Q: What does HSE06 give for a tetragonal La2MoO5(211) slab (I4/m) (outermost layer 4 O, subsurface MoO, from the bulk band edges)?
A: The valence band maximum below the vacuum level is 5.22 eV.

Task: estimate the r²SCAN with HSE06 band edges result for C incorporated on the As sublattice in monoclinic Be2Ge2AsP3 (C2).
Answer: acceptor level (0/−) above E_v 0.04 eV and acceptor level (0/−) below E_c 1.45 eV